Simulation summary

crystal	space group	theory	formation energy per atom [eV atom⁻¹]
TeAt2	P1, triclinic	r2SCAN+rVV10	0.04
Ag2SbAsSe4	Imma, orthorhombic	r²SCAN	-0.14
C10H22Cl4N2Pd	P21/c	r2SCAN+rVV10	-0.32
La3Ga2Sn3	Cmcm, orthorhombic	r²SCAN	-0.82
Rb2BrF	P4/nmm	r2SCAN+rVV10	-2.42
Ag3IrI2F6	C2/m	r²SCAN	-1.19
Y2Ni2Ga3	C2/m, monoclinic	r²SCAN	-0.62
GaSF	Pnnm, orthorhombic	r2SCAN+rVV10	-1.66
Rb3Pd2O6	R-3	r²SCAN	-1.00
KAgPuTe3	Cmcm, orthorhombic	r2SCAN+rVV10	-0.99
CsPtUO6	Imma, orthorhombic	r²SCAN	-2.02
C26H30I6N4S2	P-1, triclinic	r2SCAN+rVV10	-0.06